formula & space group & case & functional & result \\
\hline
(101) Hf₂ON₂ surface & I4/mmm, #139 & top layer N, then Hf & r2SCAN & isotropic surface stress f (tensile positive) 2.1 N/m \\
(131) Al₂GaIr₂NiZr₃ surface & Amm2, #38 & top layer NiAl, then Zr and, on the other side, top layer 2 Ir, then 2 Zr & r2SCAN & averaged surface energy E_surf 1.84 J m-2; half the trace of the mean surface stress tensor (tensile positive) 1.8 N/m \\